DFT results

| compound | space group | system | theory | remark | E_vac − E_VBM [eV] |
|---|---|---|---|---|---|
| BSbO4 | No. 141 | (110) surface, 4.4-Å-thick slab | GGA-PBEsol | - | 8.03 |
| KAlMo2O8 | No. 164 | (10-10) surface, 4.9-Å-thick slab | HSE06@PBE | - | 7.44 |
| Al5InTe3Se3 | - | 2D form | r2SCAN meta-GGA | doubtful | 5.56 |
| Bi2Te2S | No. 160 | 2D form, 2-layer stack | PBE+D3(BJ) | doubtful | 4.65 |